DFT results

bare Cu(111), reaction Ru(EtCp)2 → Ru(EtCp)* + EtCp* (Ru(EtCp)2 = bis(ethylcyclopentadienyl)ruthenium) at a full inhibitor layer of imidazole (bound by imidazole → C3H3N2* + ½ H2; 6.1 per nm²), less one molecule per cell,, 1.48 nm² cell, gas at 10 Pa by transition-state theory on r2SCAN+rVV10 (remark: not checked against measurements; a surface atom is drawn up, over an unknown barrier; from a constrained structure, not a true saddle; its electronic state is in doubt; the final products' energy is unknown; with estimated vibrations) -> log10 of the net rate per site in s⁻¹ at 150 °C, ignoring competing reactions -48.4, log10 of the net rate per site in s⁻¹ at 250 °C, ignoring competing reactions -39.3, log10 of the net rate per site in s⁻¹ at 350 °C, ignoring competing reactions -33.0
amorphous HfO2 with 6.7 OH per nm², reaction O-H* + InMe3 → O-InMe2* + CH4 (InMe3 = trimethylindium) at a full inhibitor layer of aniline (bound by aniline + OH* → C6H6N* + H2O; 4.2 per nm²), less one molecule per cell,, 1.19 nm² cell, gas at 10 Pa by transition-state theory on ωB97M-V//r2SCAN+rVV10 (remark: not checked against measurements; one patch of a glass that a learned potential made; with estimated vibrations) -> log10 of the net rate per site in s⁻¹ at 150 °C, ignoring competing reactions 1.7, log10 of the net rate per site in s⁻¹ at 250 °C, ignoring competing reactions 0.9, log10 of the net rate per site in s⁻¹ at 350 °C, ignoring competing reactions 0.3
bare Ru(0001), reaction HfI4 → HfI3* + I* at a full inhibitor layer of bis(dimethylamino)dimethylsilane (bound by SiMe2(NMe2)2 → SiC6H17N2* + ½ H2; 1.9 per nm²), less one molecule per cell,, 1.57 nm² cell, gas at 10 Pa by transition-state theory on optB88-vdW//r2SCAN+rVV10 (remark: not checked against measurements; from a constrained structure, not a true saddle; no saddle was found; the product can fall back, so it assumes a further step that takes 1 s; with estimated vibrations) -> log10 of the net rate per site in s⁻¹ at 150 °C, ignoring competing reactions 1.9, log10 of the net rate per site in s⁻¹ at 250 °C, ignoring competing reactions 1.7, log10 of the net rate per site in s⁻¹ at 350 °C, ignoring competing reactions 1.5
bare W(110), reaction C4H10N* + H2O → BuNH2 + OH* at a full inhibitor layer of butylamine (bound by BuNH2 → C4H10N* + ½ H2; 6.1 per nm²), 1.48 nm² cell, gas at 10 Pa by transition-state theory on r2SCAN+rVV10 (remark: this method missed its lab check on layers' densities and losses; the loss may only thin the layer) -> log10 of the net rate per site in s⁻¹ at 150 °C, ignoring competing reactions -4.8, log10 of the net rate per site in s⁻¹ at 250 °C, ignoring competing reactions -3.6, log10 of the net rate per site in s⁻¹ at 350 °C, ignoring competing reactions -2.8, log10 of the net rate per site in s⁻¹ at 450 °C, ignoring competing reactions -2.2